Computed values

| Crystal | Space group | Theory | Shear modulus [GPa] | Young's modulus [GPa] | Poisson ratio | Density [g/cm³] | Hydrostatic bulk modulus [GPa] | Universal anisotropy index |
|---|---|---|---|---|---|---|---|---|
| Rb2AuH3 | C2/c | r2SCAN | 5.4 | 14.1 | 0.30 | 4.48 | 10.8 | 1.2 |
| Sr2Cu5Al5 | Amm2 | r2SCAN | 43.0 | 108 | 0.26 | 4.76 | 74.8 | 0.39 |
| Heusler LuCu2In | Fm-3m | r2SCAN | 47.5 | 123 | 0.30 | 10.1 | 102 | 0.62 |
| La4Br5Cl | C2/m | r²SCAN+rVV10 | 14.5 | 37.7 | 0.30 | 5.33 | 31.6 | 3.6 |
| LaSbO | I4/mmm | r2SCAN | 34.6 | 90.6 | 0.31 | 6.34 | 77.9 | 1.7 |
| Ba2PdIn2 | C2/m | r2SCAN | 11.2 | 30.0 | 0.34 | 6.10 | 30.3 | 1.1 |
| LaAu2Al3 | C2/m | r2SCAN | 50.2 | 130 | 0.29 | 8.48 | 103 | 0.20 |
| Ba3Pd7In2 | R-3m | r2SCAN | 27.6 | 74.0 | 0.34 | 8.75 | 76.5 | 0.48 |
| Y5ScAg4 | P4/mmm | r2SCAN | 30.8 | 79.6 | 0.29 | 6.10 | 64.6 | 0.11 |
| HfTi4S8 | R-3m | r2SCAN | 54.7 | 132 | 0.21 | 4.27 | 74.9 | 0.37 |
| Ta2VPt3 | Pmma | r2SCAN | 120 | 311 | 0.29 | 17.7 | 246 | 0.30 |
| Heusler ScNi2Sn | Fm-3m | r2SCAN | 58.7 | 155 | 0.32 | 7.80 | 142 | 0.73 |
| LaRuSn3 | Pm-3n | r2SCAN | 37.1 | 98.5 | 0.33 | 8.36 | 95.1 | 0.18 |
| TaNiTe5 | Cmcm | r²SCAN+rVV10 | 19.1 | 49.0 | 0.28 | 7.80 | 30.8 | 6.4 |
| BiSn3S6 | P2_1/m | r²SCAN+rVV10 | 16.3 | 42.2 | 0.30 | 5.14 | 31.5 | 3.0 |
| Bi3SbS6 | P21/m | r²SCAN+rVV10 | 11.6 | 31.3 | 0.35 | 6.02 | 32.3 | 9.3 |